crystal, space group, system, method, remark, result
HfOSe, P4/nmm, "-2.25% biaxial strain in the (110) plane, other dimensions held", DD-r2SCANH, -, calculated direct band gap 1.482 eV
Ga8P4As3Sb, P3m1, "+2% uniaxial strain along [11-20], other dimensions held", GGA-PBEsol, -, calculated band-gap energy 0.00 eV
Al2 B1 P4 Sc1, "Imm2, No. 44", -, r²SCAN, -, calculated band-gap energy 0.00 eV
Pt2 S2 Se4 Ti1, "P3m1, No. 156", at 1.5 GPa, r2SCAN+D3(BJ)-ATM, -, atomic volume 20.1 Å³/atom
Cs4HfO4, C2/m, -, r²SCAN, -, atomic volume 25.8 Å³/atom
Nb7C2N5, Immm, Immm order with 29% unlike pairs, MACE-MPA-0 (machine-learned potential), -, atomic volume 11.2 Å³/atom
Sb4 Ta3, "I4/mmm, No. 139", -, HSE, -, density of electronic states g(E) within roughly 0.2 eV on either side of the Fermi level 0.347 states/eV per atom
RuCo2Al3, P4/mmm, -, r²SCAN, -, density of electronic states g(E) within roughly 0.2 eV on either side of the Fermi level 0.335 states/eV per atom
F1 Ge1 Sr1, "R3̄m, No. 166", -, GGA-PBEsol, -, lowest zone-center optical phonon frequency (negative if imaginary) 89.48 cm-1
Rh2 Ru1 Ti3, "P4/mmm, No. 123", -, GGA-PBEsol, -, atomic volume 14.3 Å³/atom
C₂H₇N₃O₂, "P1̄, No. 2", at 3 GPa, DFT-LDA, -, average electron effective mass 2.73 m₀
Co1 Cr13 Ir2, "P4/mmm, No. 123", -, GGA-PBEsol, doubtful; without LO-TO splitting, ω_max(Γ) 343 cm-1